DFT results

When a (0001) slab of InGaO3 (No. 148) is calculated with r2SCAN meta-GGA, the ionization potential is 7.1 eV. We ran r2SCAN+rVV10 on a (001) slab of Cs2WO4 (No. 62) and found that its ionization potential is 5.7 eV. We ran r2SCAN meta-GGA on the (001) surface of LiAgInAlO4 (P21/m) and found that its ionization potential is 3.2 eV. We ran r2SCAN meta-GGA on a (110) slab of GeS2 (No. 88) and found that its ionization potential is 6.7 eV. We ran r2SCAN+U+rVV10 on the (001) surface of TiO(SO4) (P4/n) and found that its ionization potential is 9.3 eV. When a (001) slab of ordered W0.5Mo0.5O3 (No. 2) is calculated with r2SCAN+U+rVV10, the ionization potential is 8.0 eV. We ran r2SCAN+U on a (1-10) slab of γ-Cu2V2O7 and found that its ionization potential is 7.7 eV. When a (001) slab of RbCu2PaS4 (No. 12) is calculated with r2SCAN meta-GGA, the ionization potential is 2.9 eV. We ran r2SCAN meta-GGA on the (20-1) surface of TiGe3O8 (C2/m) and found that its ionization potential is 8.1 eV. When a (010) slab of CsDyZnSe3 (No. 63) is calculated with r2SCAN+rVV10 (remark: 4f levels left out), the ionization potential is 3.1 eV. When the (001) surface of NaHg2InS4 (I-42m) is calculated with r2SCAN+rVV10, the ionization potential is 6.3 eV. We ran r2SCAN meta-GGA on a (001) slab of Na2Cr2O7 (No. 2) (spin-restricted) and found that its ionization potential is 8.0 eV.